Simulation summary

TaC (tantalum carbide) (#194), (10-10) slab
functional: r2SCAN
surface energy per unit area: 2.23 J m⁻²
experiment: TaC (phase not stated): mean surface energy = 1.29 J/m² (1373 K)

Cu₃GeS₄ (#31), (230) slab
functional: r2SCAN+rVV10
surface energy per unit area: 0.63 J m⁻²

PbZnO₂ (lead zinc oxide) (#61), (100) slab
functional: r2SCAN
surface energy per unit area: 0.52 J m⁻²

W₃B₂C₂ (#194), (21-30) slab
functional: r2SCAN
surface energy per unit area: 3.96 J m⁻²